First-principles data

low-density a-InGaZnO₄ (ρ = 5.24 g/cm³), 11 non-hydroxyl O atoms (those within 4 Å of the defect) at interstitial H (charge +1; as a hydroxyl; nearest metals Ga at 2.5 Å, Zn at 2.5 Å, Zn at 2.9 Å, In at 3.1 Å and In at 3.4 Å) by DFT (r2SCAN) (remark: not checked against measurements; a learned potential made the glass; without the cell's charged background, about 0.2 eV higher per unit of positive charge) -> mean initial-state ΔE_B(O 1s) relative to the same atoms with no defect -0.05 eV